Computed values

## Pd4Al3Ga3 [P2/m], 1 + 1 superlattice
DFT-r2SCAN results
volume per atom: 16.0 Å3/atom

## TaRhCoCd [I4̄m2]
DFT-PBEsol results
volume per atom: 14.7 Å3/atom

## A15 W₃Si
PET-OMat-S (machine-learned potential) results
formation energy from the elements: -0.05 eV atom⁻¹

## Lu2H2ClI3 [P3m1]
MGGAC results
hole conductivity effective mass (directional harmonic mean): 1.147 m_0

## InNbO4 [P21212]
DFT-HSE06 results
formation energy from the elements: -2.24 eV atom⁻¹

## BaZrAs₂ [P6₃/mmc]
TM results
electronic DOS in a window of about ±0.4 eV centered on the Fermi energy: 0.224 states/eV per atom

## Ba₂SnPbO₆ [P4/mmm], 2 + 2 superlattice
r2SCAN+rVV10 results
electronic DOS in a window of about ±0.4 eV centered on the Fermi energy: 0.191 states/eV per atom

## MnNbCo₄ [Pmma], 2 + 2 superlattice
DFT-PBEsol results
volume per atom: 11.8 Å3/atom